DFT results

At the r2SCAN+rVV10 level, trimethyl(pyrrolidino)silane adsorbed on α-cristobalite SiO2(101) with 2.4 OSiMe3 and 2.4 OH per nm² (molecularly adsorbed at 0.61 per nm²) (remark: distant slab atoms move, so it may depend on the cell's size; one of several forms of this termination) shows a shortest nonbonded distance from adsorbate H to surface O of 2.48 Å and a largest change in Si-C bond length on adsorption of 0.011 Å.
At the PBE0-D3(BJ)//ωB97X-D3(BJ) level, electron-impact ion-pair formation from gas-phase Zr(SiH3)4 yielding rearranged Zr(SiH3)3⁺ and the SiH3⁻ anion (remark: not checked against measurements) shows a thermochemical threshold energy at 0 K of 6.60 eV.
At the PBE0-D3(BJ)//ωB97X-D3(BJ) level, the gas-phase protolysis Pt(MeCp)(CH3)3 + H2O2 → Pt(MeCp)(CH3)2(OOH) + CH4 (remark: the same calculation in ωB97M-V missed its lab check on activation energies) shows an activation enthalpy at 298 K (from separated reactants, singlet path) of 147.3 kJ/mol.
According to HSE06 + Boltzmann transport with a constant mean free path, delta-Ni2Al3 (space group P-3m1) (r2SCAN-relaxed structure) (remark: not checked against measurements) has a transverse orbital magnetoresistance Δρ/ρ (averaged over three axes, with field times mean free path at 100 T nm) of 0.78 %, a transverse orbital magnetoresistance Δρ/ρ (averaged over three axes, with field times mean free path at 1000 T nm) of 23 %, a longitudinal orbital magnetoresistance Δρ/ρ (averaged over three axes, with field times mean free path at 100 T nm) of 0.36 % and a longitudinal orbital magnetoresistance Δρ/ρ (averaged over three axes, with field times mean free path at 1000 T nm) of 6.9 %.
At the r²SCAN level, ZrO2, polar orthorhombic phase (Pca21) (biaxial strain +1% in the (001) film plane, domain-wall-free polarization switching through the t-phase) (remark: not checked against measurements) shows a switching barrier of 40.5 meV per formula unit and a spontaneous polarization (half the charge switched along c) of 47.6 μC/cm².
According to ωB97M-V without VV10//ωB97X-D3(BJ), gaseous Ga(O)Me (name: methyloxogallium) (remark: not checked against measurements) has a mean static electronic polarizability of 6.63 Å³.
According to r2SCAN+rVV10, the reaction [C4H9S]* + MoCl5 → Cl* + [C4H9S]MoCl4 at a full inhibitor layer of butanethiol (bound by BuSH → C4H9S* + ½ H2; 5.7 per nm²) on bare (0001) face of ruthenium (surface cell area 1.57 nm²) has a Bader charge of the reacting Ru atom at the transition state of 0.12 e, a Bader charge of the reacting S atom at the transition state of -0.35 e, a Bader charge of the reacting Mo atom at the transition state of 1.61 e and a Bader charge of the reacting Cl atom at the transition state of -0.56 e.
According to r2SCAN ΔSCF, a Zn atom (neighbours O at 1.93, 2.02 and 2.06 Å; H at 1.82 Å; nearest metal Ga at 3.10 Å; 1.82 Å from the defect) at an O vacancy holding one H (charge +1; as H on metal; the missing O was bonded to 1 In, 1 Ga and 1 Zn; nearest metals Zn at 1.9 Å, In at 2.1 Å, Ga at 2.7 Å, Zn at 3.4 Å and Zn at 3.4 Å) in a-InGaZnO4 (low density, 5.53 g/cc) (remark: not checked against measurements; a learned potential made the glass; includes a lasting rearrangement of the glass; without the cell's charged background, about 0.2 eV higher per unit of positive charge) has a core-level Zn 2p binding-energy shift (relative to its element's mean in the defect-free film) of 0.73 eV.
At the PBEsol on HSE06 geometries level, a nitrogen-site vacancy in wurtzite AlN (charge +2, spin 1/2, about C3v symmetry, nucleus: N with 4 Al at 1.84 to 1.91 Å, 1.84 Å from the atom with the most spin, mean of 3 alike) shows an isotropic ¹⁴N hyperfine coupling a of 4.51 MHz, an axial ¹⁴N hyperfine coupling b (A∥ = a + 2b) of 1.64 MHz, a quadrupole coupling eQVzz/h of ¹⁴N of 0.45 MHz and a net spin on the atom (in its Voronoi cell) of 0.032 electrons.
At the PBEsol on HSE06 geometries level, the complex formed by aluminum at the silicon position and an interstitial hydrogen atom in sinoite (Si2N2O) (charge +1, spin 1/2, about C1 symmetry, nucleus: N with 2 Si at 1.77 Å and 1 Al at 1.88 Å, with the most spin) shows an isotropic ¹⁴N hyperfine coupling a of 9.21 MHz, an axial ¹⁴N hyperfine coupling b (A∥ = a + 2b) of 18.9 MHz, a quadrupole coupling eQVzz/h of ¹⁴N of 1.58 MHz and a net spin on the atom (in its Voronoi cell) of 0.411 electrons.
According to binary-encounter-Bethe (BEB) theory on Hartree-Fock orbitals with an ωB97M-V threshold, gaseous ClF4 (name: chlorine tetrafluoride) (remark: not checked against measurements) has a peak total electron-impact ionization cross section of 6.41 Å² and an electron energy at the peak of the ionization cross section of 122 eV.
At the RPBE on rescaled r2SCAN geometries level, a free-standing 1.56 nm diameter [111] nanowire of Al1 Ru1 (space group Pm-3m) (Al37Ru37 per period, 74 atoms in total) (remark: this method missed its lab check on elements' work functions) shows a work function of 4.52 eV.
According to ωB97M-V//ωB97X-D3(BJ), the reaction Ru(CO)4(N2)⁺(g) → Ru(CO)3(N2)(g) + CO⁺(g) (remark: not checked against measurements; far from the other functionals) has a dissociation energy at 0 K of 8.22 eV.
At the DD-r2SCAN level, the complex formed by silicon at the aluminum position and an interstitial hydrogen atom in θ-Al2O3 (global-minimum configuration found for each charge state) (remark: the pair may not be bound; not checked against measurements) shows a transition level above valence band (+2/0) of 4.79 eV, a pressure coefficient of the transition level's height above the valence band (+2/0) of 0 meV/GPa and a pressure coefficient of the transition level's depth below the conduction band (+2/0) of 46 meV/GPa.
At the ωB97M-V without VV10//ωB97X-D3(BJ) level, gaseous Ag(dmae) (name: (2-dimethylaminoethoxo)silver) shows a dipole moment of 5.44 D.
At the r2SCAN on r2SCAN+rVV10 geometries level, an isolated slab of 4 cation layers cleaved from bulk α-Ga2O3 (corundum, R-3c) along the (11-20) plane (hkl relative to a 5.0 Å × 5.0 Å × 13.4 Å cell, unpassivated) (remark: not checked against measurements) shows an energy of the crystal that it was cut from relative to the bulk β (C2/m) phase of 28.6 meV per cation.